Calculations on RbBi2Cl7 (space group Cmmm) with r2SCAN shifted to the HSE06 gap + SOC yield a long-wavelength refractive index of 2.18, an electronic dielectric constant of 4.76, a refractive index at a wavelength of 589 nm of 2.59, a long-wavelength birefringence of 0.139, a birefringence Δn at 589 nm of 0.584 and an energy at which direct absorption first reaches 1 per micrometre of 2.16 eV.
With DFT (r2SCAN), we obtain for Ni3PdPt intermetallic (space group C2/m) a Pd magnetic moment of 0.24 Bohr magnetons and a Pt magnetic moment of 0.33 Bohr magnetons.
Calculations on strontium nickel germanide (SrNiGe) (space group C2/m) with DFT (r2SCAN) yield a Ni 3d orbital occupancy per atom of 9.0, a DOS-weighted average of E − EF over occupied Ni 3d states of -2.03 eV, a Ge 4s orbital occupancy per atom of 1.6, a DOS-weighted average of E − EF over occupied Ge 4s states of -8.72 eV, a Ge 4p orbital occupancy per atom of 3.6 and a DOS-weighted average of E − EF over occupied Ge 4p states of -2.59 eV.
Calculations on Ca2GeSe4 (space group P2_1) with r2SCAN+rVV10 yield a ΔE_hull of 58 meV per atom, a cohesive energy of the solid of 4.16 eV atom⁻¹ and a density of 4.31 g/cm^3.
Calculations on vanadium cobalt arsenide (VCoAs) (space group P-62m) with DFT (r2SCAN) yield a ρλ figure of merit along the worst transport axis of 107 ×10⁻¹⁶ Ω m².
With DFT (r2SCAN), we obtain for strontium nickel antimonide (Sr5Ni2Sb) (space group I4/mcm) a ρλ figure of merit along the worst transport axis of 60.3 ×10⁻¹⁶ Ω m² and a spin polarization P of the electric current of -4 %.
With r2SCAN+rVV10, we obtain for C8H18ClLiN2O4 (space group Fdd2) a C 2p orbital occupancy per atom of 2.7, a carbon 2p band centre (filled states only, valence band top at zero) of -5.19 eV, an O 2p orbital occupancy per atom of 4.8, an oxygen 2p band centre (filled states only, valence band top at zero) of -3.03 eV, a N 2p orbital occupancy per atom of 3.0 and a nitrogen 2p band centre (filled states only, valence band top at zero) of -6.55 eV.
With r2SCAN shifted to the HSE06 gap, we obtain for cesium potassium bismuth oxide (CsKBi2O4) (space group C2) a long-wavelength refractive index of 1.96, an electronic dielectric constant of 3.85, a refractive index at a wavelength of 589 nm of 2.03, a long-wavelength birefringence of 0.164, a birefringence Δn at 589 nm of 0.192 and an Abbe no. of 19.
With DFT (r2SCAN), we obtain for VFe4Ga intermetallic (space group C2/m) a V 3d orbital occupancy per atom of 3.9, a DOS-weighted average of E − EF over occupied V 3d states of -2.39 eV, a Fe 3d orbital occupancy per atom of 6.8, a DOS-weighted average of E − EF over occupied Fe 3d states of -2.68 eV, a Ga 4s orbital occupancy per atom of 1.2 and a DOS-weighted average of E − EF over occupied Ga 4s states of -7.59 eV.
Calculations on Ni5Pd intermetallic (space group Cmmm) with DFT (r2SCAN) yield an absorption cross section per unit volume of a small sphere in water from 400 to 700 nm of 15 μm²/μm³ and an absorption cross section per unit volume of a small sphere in water from 700 to 1350 nm of 3.1 μm²/μm³.
Calculations on cerium tin selenide (Ce4SnSe3) (space group I4/mmm) with r2SCAN+rVV10 yield a mean Ce Bader volume of 23.0 Å^3, a mean Sn Bader volume of 40.3 Å^3 and a mean Se Bader volume of 33.1 Å^3.
Calculations on BaZnGa (space group Imm2) with DFT (r2SCAN) yield a Ba 5d partial density of states at the Fermi level per eV per Ba atom of 0.63, a Zn 3d partial density of states at the Fermi level per eV per Zn atom of 0.006, a Ga 4s partial density of states at the Fermi level per eV per Ga atom of 0.022 and a Ga 4p partial density of states at the Fermi level per eV per Ga atom of 0.35.
With hybrid DFT (HSE06), we obtain for strontium cerium uranium oxide (Sr2CeUO6) (space group P2_1/c) a calculated band gap of 2.82 eV.
Calculations on iridium platinum germanide (IrPtGe) (space group F-43m) with DFT (r2SCAN) yield a real part of the dielectric function at 633 nm of -5.0 and an imaginary part of the relative permittivity at 633 nm of 20.
Calculations on In3CrS6 (space group R3) with DFT (r2SCAN) yield a mean In Bader volume of 15.6 Å^3, a mean Cr Bader volume of 10.1 Å^3 and a mean S Bader volume of 25.3 Å^3.
With DFT (r2SCAN), we obtain for Li5TiP3 (space group C2/c) an electron effective mass along the c axis of 0.29 m_0, an electron effective mass along the b axis of 2.2 m_0 and a me* (⊥ bc) of 7.0 m_0.